According to r2SCAN+rVV10, CuAuI2 (I-42d) has a volume of 30 Å³ per atom.
At the vdW-DF-cx level, BiTeI (P-3m1) shows a volume of 37 Å³ per atom.
At the r2SCAN+rVV10 level, CaGeN (P4/nmm) shows a volume of 16 Å³ per atom.
At the r2SCAN level, Mo3SiP5 (P31m) shows a volume of 16 Å³ per atom.
According to r2SCAN, LaOs2Ge7 (Cmmm) has a volume of 20 Å³ per atom.
According to r2SCAN, BeSi3P2 (I-4m2) has a volume of 18 Å³ per atom.
According to r2SCAN, LiZrSi (lithium zirconium silicide) (P4/nmm) has a volume of 17 Å³ per atom.
According to PBEsol, KCu3Se3 (Pm-3n) has a volume of 22 Å³ per atom.
At the r2SCAN+D4 level, AgC4N3 (P-1) shows a volume of 15 Å³ per atom.
According to r2SCAN+rVV10, LaGaBr (lanthanum gallium bromide) (P-3m1) has a volume of 29 Å³ per atom.
According to r2SCAN, ScHfReC3 (scandium hafnium rhenium carbide) (P-6m2) has a volume of 11 Å³ per atom.
According to r2SCAN, the Mg-Pt-Ga compound MgPt2Ga (P4/mmm) has a volume of 15 Å³ per atom.